First-principles data

According to HSE, LiHfRhSn (space group F-43m) has a volume of 16.2 Å^3/atom.